formula; space group; system; expt.; theory; result
BaHfS3; P63mc, hexagonal; gap: HSE06, wavelength: 589, thickness: 500; -; an independent-particle absorption spectrum (r²SCAN, shifted to HSE06's gap); "computed absorption onset relative to the band gap 0.15 eV; refractive index at a wavelength of 589 nm 2.81; optical anisotropy Δn (589 nm) 1.145"
Mg2ZrS4; Cmmm, orthorhombic; gap: own, wavelength: 589, thickness: 500; -; an independent-particle absorption spectrum (r²SCAN, shifted to LDA's gap); "computed absorption onset relative to the band gap 0.10 eV; variation of the optical absorption onset with polarisation 1.29 eV; abs. coeff. (589 nm) 4.86 per μm; photovoltaic efficiency limit for an absorber thickness of 500 nm 28.6 %"
Li11Si6As5Te22; P1, triclinic; gap: HSE06, wavelength: 589, thickness: 30; -; an independent-particle absorption spectrum (r²SCAN+rVV10, shifted to HSE06's gap); "computed absorption onset relative to the band gap 0.09 eV; refractive index at a wavelength of 589 nm 4.86; optical anisotropy Δn (589 nm) 0.529"
BaBC3N3; R-3c; gap: HSE06, wavelength: 589, thickness: 500; -; an independent-particle absorption spectrum (r²SCAN, shifted to HSE06's gap); "computed absorption onset relative to the band gap 0.05 eV; variation of the optical absorption onset with polarisation 0.15 eV; abs. coeff. (589 nm) 0.00 per μm; photovoltaic efficiency limit for an absorber thickness of 500 nm 5.4 %; refractive index at a wavelength of 589 nm 2.21; optical anisotropy Δn (589 nm) 0.514"
Cs3CuAu2As2; C2/m; gap: HSE06, wavelength: 589, thickness: 500; -; an independent-particle absorption spectrum (r²SCAN, shifted to HSE06's gap); "computed absorption onset relative to the band gap 0.08 eV; refractive index at a wavelength of 589 nm 3.25; optical anisotropy Δn (589 nm) 0.574"
HgGaBSe4; I-4, tetragonal; gap: G0W0, wavelength: 589, thickness: 500; -; an independent-particle absorption spectrum (r²SCAN+rVV10, shifted to G0W0's gap); "computed absorption onset relative to the band gap 0.03 eV; refractive index at a wavelength of 589 nm 2.94; optical anisotropy Δn (589 nm) 0.035"
NaInTe2; I4/mcm; -; -; an independent-particle absorption spectrum (r²SCAN+rVV10, shifted to G0W0's gap); computed absorption onset relative to the band gap 1.00 eV
SrMgSi; Pnma, orthorhombic; gap: HSE06, wavelength: 589, thickness: 500; -; an independent-particle absorption spectrum (r²SCAN, shifted to HSE06's gap); "computed absorption onset relative to the band gap 0.21 eV; variation of the optical absorption onset with polarisation 0.73 eV; abs. coeff. (589 nm) 50.55 per μm; photovoltaic efficiency limit for an absorber thickness of 500 nm 6.4 %; refractive index at a wavelength of 589 nm 4.40; optical anisotropy Δn (589 nm) 0.391"
Li3Au2I5; C2221, orthorhombic; gap: HSE06, wavelength: 589, thickness: 500; -; an independent-particle absorption spectrum (r²SCAN+rVV10, shifted to HSE06's gap); "computed absorption onset relative to the band gap 0.40 eV; refractive index at a wavelength of 589 nm 2.13; optical anisotropy Δn (589 nm) 0.087"
NH4In2I3; P3m1, trigonal; gap: HSE06, wavelength: 1064, thickness: 500; -; an independent-particle absorption spectrum (r²SCAN, shifted to HSE06's gap); "computed absorption onset relative to the band gap 0.22 eV; refractive index at a wavelength of 1064 nm 2.49; optical anisotropy Δn (1064 nm) 0.038"
BaMgAs2O7; P21/c, monoclinic; gap: G0W0, wavelength: 205, thickness: 500; -; an independent-particle absorption spectrum (r²SCAN+rVV10, shifted to G0W0's gap); "computed absorption onset relative to the band gap 0.35 eV; refractive index at a wavelength of 205 nm 1.80; optical anisotropy Δn (205 nm) 0.011"
defect chalcopyrite ZnGa2Se4; -; gap: HSE06, wavelength: 2000, thickness: 500; -; an independent-particle absorption spectrum (r²SCAN+rVV10, shifted to HSE06's gap); "computed absorption onset relative to the band gap 0.04 eV; variation of the optical absorption onset with polarisation 0.06 eV; abs. coeff. (2000 nm) 0.00 per μm; photovoltaic efficiency limit for an absorber thickness of 500 nm 10.2 %"
wurtzite ZnO; P63mc; gap: G0W0, wavelength: 589, thickness: 500; size of the birefringence 0.016 (zincite, at 589 nm, uniaxial positive); an independent-particle absorption spectrum (r²SCAN, shifted to G0W0's gap); "computed absorption onset relative to the band gap 0.01 eV; optical anisotropy Δn (589 nm) 0.008"
RbNbSeS2; Cmc21; gap: HSE06, wavelength: 589, thickness: 500; -; an independent-particle absorption spectrum (r²SCAN, shifted to HSE06's gap); "computed absorption onset relative to the band gap 0.60 eV; abs. coeff. (589 nm) 14.01 per μm; photovoltaic efficiency limit for an absorber thickness of 500 nm 11.7 %; refractive index at a wavelength of 589 nm 2.82; optical anisotropy Δn (589 nm) 0.144"
NaMg4GaP4; C2/m, monoclinic; gap: HSE06, wavelength: 589, thickness: 500; -; an independent-particle absorption spectrum (r²SCAN, shifted to HSE06's gap); "computed absorption onset relative to the band gap 0.89 eV; refractive index at a wavelength of 589 nm 3.06; optical anisotropy Δn (589 nm) 0.133"
Mo2Sb3O9(BO3); P1, triclinic; gap: G0W0, wavelength: 589, thickness: 500; -; an independent-particle absorption spectrum (r²SCAN, shifted to G0W0's gap); "computed absorption onset relative to the band gap 0.16 eV; refractive index at a wavelength of 589 nm 2.11; optical anisotropy Δn (589 nm) 0.124"
Tc5ZnGa3Si6; C2, monoclinic; gap: G0W0, wavelength: 589, thickness: 500; -; an independent-particle absorption spectrum (r²SCAN, shifted to G0W0's gap); "computed absorption onset relative to the band gap 0.16 eV; refractive index at a wavelength of 589 nm 5.15; optical anisotropy Δn (589 nm) 0.626"
NbOBr2; C2, monoclinic; gap: HSE06, wavelength: 589, thickness: 500; -; an independent-particle absorption spectrum (r²SCAN+rVV10, shifted to HSE06's gap); "computed absorption onset relative to the band gap 0.33 eV; abs. coeff. (589 nm) 0.99 per μm; photovoltaic efficiency limit for an absorber thickness of 500 nm 12.2 %; refractive index at a wavelength of 589 nm 2.60; optical anisotropy Δn (589 nm) 0.649"
InBr3; C2/m, monoclinic; gap: G0W0, wavelength: 230, thickness: 500; -; an independent-particle absorption spectrum (r²SCAN+rVV10, shifted to G0W0's gap); "computed absorption onset relative to the band gap 0.13 eV; variation of the optical absorption onset with polarisation 0.14 eV; abs. coeff. (230 nm) 22.13 per μm; photovoltaic efficiency limit for an absorber thickness of 500 nm 0.0 %; refractive index at a wavelength of 230 nm 2.52; optical anisotropy Δn (230 nm) 0.140"
GaSn2Br5; P-1; gap: HSE06, wavelength: 589, thickness: 500; -; an independent-particle absorption spectrum (r²SCAN, shifted to HSE06's gap); "computed absorption onset relative to the band gap 0.11 eV; refractive index at a wavelength of 589 nm 2.45; optical anisotropy Δn (589 nm) 0.090"
Al2TeO6; P-31m, trigonal; -; -; an independent-particle absorption spectrum (r²SCAN+rVV10, shifted to G0W0's gap); computed absorption onset relative to the band gap 0.06 eV
KOCN; Ima2, orthorhombic; gap: HSE06, wavelength: 589, thickness: 500; -; an independent-particle absorption spectrum (r²SCAN, shifted to HSE06's gap); "computed absorption onset relative to the band gap 0.79 eV; refractive index at a wavelength of 589 nm 1.60; optical anisotropy Δn (589 nm) 0.209"
InSn2F5; P-1; gap: G0W0, wavelength: 589, thickness: 500; -; an independent-particle absorption spectrum (r²SCAN, shifted to G0W0's gap); "computed absorption onset relative to the band gap 0.28 eV; refractive index at a wavelength of 589 nm 1.82; optical anisotropy Δn (589 nm) 0.101"
Na2HfF6; P-31m, trigonal; gap: HSE06, wavelength: 589, thickness: 500; -; an independent-particle absorption spectrum (r²SCAN, shifted to HSE06's gap); "computed absorption onset relative to the band gap 0.09 eV; refractive index at a wavelength of 589 nm 1.43; optical anisotropy Δn (589 nm) 0.003"
Al3AsSeS2; Pm, monoclinic; gap: HSE06, wavelength: 589, thickness: 500; -; an independent-particle absorption spectrum (r²SCAN, shifted to HSE06's gap); "computed absorption onset relative to the band gap 1.41 eV; refractive index at a wavelength of 589 nm 2.50; optical anisotropy Δn (589 nm) 0.096"
NbOBrCl; C2; gap: HSE06, wavelength: 496, thickness: 500; -; an independent-particle absorption spectrum (r²SCAN, shifted to HSE06's gap); "computed absorption onset relative to the band gap 0.24 eV; refractive index at a wavelength of 496 nm 2.49; optical anisotropy Δn (496 nm) 0.783"
ScAs2P3; P21/m, monoclinic; gap: G0W0, wavelength: 1064, thickness: 500; -; an independent-particle absorption spectrum (r²SCAN, shifted to G0W0's gap); "computed absorption onset relative to the band gap 0.60 eV; abs. coeff. (1064 nm) 1.25 per μm; refractive index at a wavelength of 1064 nm 4.19; optical anisotropy Δn (1064 nm) 0.573"
Sc2(CN2)3; C2/m, monoclinic; gap: own, wavelength: 589, thickness: 500; -; r2SCAN; "computed absorption onset relative to the band gap 0.32 eV; computed Kane parameter E_p for the transition across the lowest direct bandgap 0.59 eV; variation of the optical absorption onset with polarisation 0.16 eV; abs. coeff. (589 nm) 0.00 per μm; photovoltaic efficiency limit for an absorber thickness of 500 nm 1.3 %; refractive index at a wavelength of 589 nm 2.30"
CsPdPtSe3; C2/m; gap: own, wavelength: 589, thickness: 500; -; r²SCAN+rVV10; "computed absorption onset relative to the band gap 0.09 eV; computed Kane parameter E_p for the transition across the lowest direct bandgap 0.40 eV; variation of the optical absorption onset with polarisation 0.17 eV; abs. coeff. (589 nm) 34.74 per μm; photovoltaic efficiency limit for an absorber thickness of 500 nm 30.6 %; refractive index at a wavelength of 589 nm 3.13"
MgB2O4; C2/c, monoclinic; gap: HSE06, wavelength: 157, thickness: 500; MgB2O4 (phase not stated): refractive index 1.66 (at 589 nm, greatest principal value); an independent-particle absorption spectrum (r²SCAN, shifted to HSE06's gap); "computed absorption onset relative to the band gap 0.31 eV; refractive index at a wavelength of 157 nm 1.85; optical anisotropy Δn (157 nm) 0.036"
GeSbAs; Pnma; gap: own, wavelength: 589, thickness: 500; -; r2SCAN; "computed absorption onset relative to the band gap 0.31 eV; computed Kane parameter E_p for the transition across the lowest direct bandgap 0.69 eV; variation of the optical absorption onset with polarisation 0.44 eV; abs. coeff. (589 nm) 37.00 per μm; photovoltaic efficiency limit for an absorber thickness of 500 nm 2.6 %; refractive index at a wavelength of 589 nm 4.84"
Na3AuTe2; R-3c, rhombohedral; gap: own, wavelength: 589, thickness: 500; -; r²SCAN+rVV10; "computed absorption onset relative to the band gap 0.35 eV; computed Kane parameter E_p for the transition across the lowest direct bandgap 0.00 eV; variation of the optical absorption onset with polarisation 0.32 eV; abs. coeff. (589 nm) 0.00 per μm; photovoltaic efficiency limit for an absorber thickness of 500 nm 7.3 %; refractive index at a wavelength of 589 nm 2.71"